GdGaAl intermetallic (space group P-6m2), face: (0 0 1) by r²SCAN, with faces that a learned potential relaxed and DFT didn't → 5 nm particle formation energy from slabs optimized with a machine learning potential rather than DFT -0.400 eV/atom
PdPtCu (space group P-3m1), (0001) surface by RPBE (remark: on the Pt side of (0001), nearest to Pt) → dissociative adsorption barrier of gas-phase O2 (RPBE) 0.61 eV, O2 dissociation TS energy (RPBE) 0.61 eV, RPBE dissociative adsorption energy of O2 (adjacent fragments) -0.21 eV
HfNF (space group Pmmn) by HSE06 → calculated band-gap energy 3.5 eV
InSe: monolayer InSe with 1 Au and 2 O added, and 1 Se removed, structure 1f8083 by PBEsol → energy relative to the starting structure -2.63 eV
gallium(I) chloride (space group C2/m) by r²SCAN+rVV10, averaged at 300 K → ⟨mh*⟩ 0.17 m0
BaCa(NO3)4 (space group I-4) by r²SCAN+U, scaled to measurement → Mn²⁺ luminescence energy from r2SCAN+U 2.09 eV
rubidium iodide (RbI2) (space group P2_1/c) by r²SCAN+rVV10 → calculated density 3.83 g/cm3, formation energy ΔEcp relative to the most competing phases 36 meV atom⁻¹, atomisation energy per atom 2.38 eV/atom
dipotassium tetrafluorozincate (space group I4/mmm) by r²SCAN → calculated lowest direct bandgap 6.51 eV
potassium palladium germanide (KPdGe) (space group P4/nmm) by r²SCAN → magnetization M 0.0 Bohr magnetons per atom
Al47In1N48 containing sulfur as an impurity by r²SCAN (Freysoldt) → energy depth of the (+/−) defect level -0.0171 eV, effective U 0.146 eV, optical ionisation energy (E_opt) 1.15 eV
Hg2Br2ClF (space group Cm) by r²SCAN+rVV10 → calculated density 6.52 g/cm3, formation energy ΔEcp relative to the most competing phases 44 meV atom⁻¹, atomisation energy per atom 1.96 eV/atom
hP12-tungsten diboride by r²SCAN → calculated density 12.45 g/cm3, formation energy ΔEcp relative to the most competing phases 34 meV atom⁻¹, atomisation energy per atom 7.12 eV/atom, total density of states (TDOS) at EF 0.25 per eV per atom [experiment: WB2 (hexagonal): density = 12.75 g/cm³]